Within r²SCAN, BCa2Pd6Si (R-3m, no. 166) is found to have a quadrupole coupling size (Pd) of 129 MHz, a highest NQR line (Pd) of 38.3 MHz, a field gradient Vzz (Si) of -6.47 ×10²¹ V/m², a field gradient's asymmetry (Si) of 0.00, a field gradient Vzz (B) of -0.06 ×10²¹ V/m² and a field gradient's asymmetry (B) of 0.00.

Within r2SCAN+rVV10, Cl6Cs2InLa (P2_1/c, no. 14) is found to have a quadrupole coupling size (La) of 10.5 MHz, a highest NQR line (La) of 2.20 MHz, a field gradient Vzz (In) of 1.41 ×10²¹ V/m², a field gradient's asymmetry (In) of 0.21, a quadrupole coupling size (In) of 26.4 MHz and a highest NQR line (In) of 4.38 MHz.

Rb2KZnCl5 (I4/mcm) was studied in r2SCAN+rVV10, where its quadrupole coupling size (K) equals 0.921 MHz, its highest NQR line (K) equals 0.461 MHz, its field gradient Vzz (Zn) equals -0.69 ×10²¹ V/m², its field gradient's asymmetry (Zn) equals 0.00, its quadrupole coupling size (Zn) equals 2.02 MHz and its highest NQR line (Zn) equals 0.607 MHz.

Al2NbPt9 (P4/mmm, no. 123) was studied in r²SCAN, where its quadrupole coupling size (Al) equals 0.377 MHz and its highest NQR line (Al) equals 0.113 MHz.

Ba2GePt6Si (C2/m, no. 12) was studied in r²SCAN, where its quadrupole coupling size (Ge) equals 38.9 MHz, its highest NQR line (Ge) equals 6.46 MHz, its field gradient Vzz (Si) equals -3.29 ×10²¹ V/m² and its field gradient's asymmetry (Si) equals 0.25.

Within r²SCAN, Au3In2Pd2 (C2/m, no. 12) is found to have a quadrupole coupling size (In) of 84.3 MHz and a highest NQR line (In) of 13.1 MHz.

K3MnCrO8 (R3m) was studied in r²SCAN, where its quadrupole coupling size (Cr) equals 3.41 MHz and its highest NQR line (Cr) equals 1.70 MHz.

Ba2In4Pd5 (Fmmm, no. 69) was studied in r²SCAN, where its quadrupole coupling size (In) equals 251 MHz and its highest NQR line (In) equals 41.3 MHz.

C12H16K2N12O16Zn (C2/m) was studied in r2SCAN+rVV10, where its quadrupole coupling size (Zn) equals 6.26 MHz and its highest NQR line (Zn) equals 1.88 MHz.

AlBaIn2Mg (I-4m2, no. 119) was studied in r²SCAN, where its quadrupole coupling size (Mg) equals 5.80 MHz, its highest NQR line (Mg) equals 1.74 MHz, its field gradient Vzz (In) equals -3.12 ×10²¹ V/m², its field gradient's asymmetry (In) equals 0.31, its quadrupole coupling size (In) equals 58.2 MHz and its highest NQR line (In) equals 9.63 MHz.

Within r²SCAN, Co3RuZr2 (P6_3/mmc, no. 194) is found to have a quadrupole coupling size (Co) of 4.45 MHz, a highest NQR line (Co) of 0.877 MHz, a field gradient Vzz (Ru) of -6.13 ×10²¹ V/m², a field gradient's asymmetry (Ru) of 0.00, a quadrupole coupling size (Ru) of 68.2 MHz and a highest NQR line (Ru) of 20.5 MHz.

Within r²SCAN, La2Rh3CuSi4 (P-4m2) is found to have a quadrupole coupling size (Cu) of 9.76 MHz and a highest NQR line (Cu) of 4.88 MHz.

Within r²SCAN, O8PtS2Sr (C2/m, no. 12) is found to have a quadrupole coupling size (S) of 5.25 MHz and a highest NQR line (S) of 2.74 MHz.

Ag3La2MgSn4 (P-4m2, no. 115) was studied in r²SCAN, where its quadrupole coupling size (Mg) equals 3.65 MHz and its highest NQR line (Mg) equals 1.10 MHz.

Within r²SCAN, In4SrZn (Cmcm, no. 63) is found to have a quadrupole coupling size (Zn) of 0.472 MHz and a highest NQR line (Zn) of 0.139 MHz.

NaO9P3Sr (P-1, no. 2) was studied in r²SCAN, where its quadrupole coupling size (Sr) equals 43.0 MHz and its highest NQR line (Sr) equals 7.11 MHz.

Within r2SCAN+rVV10, Ba2Ca2P2S (I4/mmm) is found to have a quadrupole coupling size (Ca) of 6.16 MHz, a highest NQR line (Ca) of 1.31 MHz, a field gradient Vzz (P) of -3.12 ×10²¹ V/m², a field gradient's asymmetry (P) of 0.00, a field gradient Vzz (S) of 2.20 ×10²¹ V/m² and a field gradient's asymmetry (S) of 0.00.

AlBaBiO4 (P2_1/m, no. 11) was studied in r²SCAN, where its quadrupole coupling size (Bi) equals 603 MHz, its highest NQR line (Bi) equals 100 MHz, its field gradient Vzz (Al) equals -1.53 ×10²¹ V/m², its field gradient's asymmetry (Al) equals 0.02, its quadrupole coupling size (Al) equals 5.43 MHz and its highest NQR line (Al) equals 1.63 MHz.

Within r2SCAN+U, RbVF4·2H2O (C2/c, no. 15) is found to have a quadrupole coupling size (V) of 10.6 MHz, a highest NQR line (V) of 2.27 MHz, a field gradient Vzz (O) of -12.3 ×10²¹ V/m², a field gradient's asymmetry (O) of 0.71, a quadrupole coupling size (O) of 7.59 MHz and a highest NQR line (O) of 2.11 MHz.

La2Mg3Zn (R-3m, no. 166) was studied in r²SCAN, where its quadrupole coupling size (Mg) equals 3.91 MHz, its highest NQR line (Mg) equals 1.16 MHz, its field gradient Vzz (Zn) equals 3.23 ×10²¹ V/m², its field gradient's asymmetry (Zn) equals 0.00, its quadrupole coupling size (Zn) equals 9.54 MHz and its highest NQR line (Zn) equals 2.86 MHz.

Ca6Cl2IN3 (P-3m1, no. 164) was studied in r²SCAN, where its quadrupole coupling size (Cl) equals 4.16 MHz and its highest NQR line (Cl) equals 2.08 MHz.

Within r²SCAN, Sc5Ge2Sb2 (Cmce) is found to have a quadrupole coupling size (Sb) of 53.9 MHz and a highest NQR line (Sb) of 15.3 MHz.

Within r²SCAN, B2Fe5MnNb2 (P4/mbm, no. 127) is found to have a quadrupole coupling size (Mn) of 8.41 MHz, a highest NQR line (Mn) of 2.30 MHz, a field gradient Vzz (B) of -0.29 ×10²¹ V/m², a field gradient's asymmetry (B) of 0.28, a quadrupole coupling size (B) of 0.282 MHz and a highest NQR line (B) of 0.143 MHz.

Al4B6Ba3FK3Li2O20 (P-62c, no. 190) was studied in r²SCAN, where its quadrupole coupling size (Li) equals 0.046 MHz, its highest NQR line (Li) equals 0.023 MHz, its field gradient Vzz (Ba) equals -12.1 ×10²¹ V/m², its field gradient's asymmetry (Ba) equals 0.98, its quadrupole coupling size (Ba) equals 69.0 MHz and its highest NQR line (Ba) equals 39.7 MHz.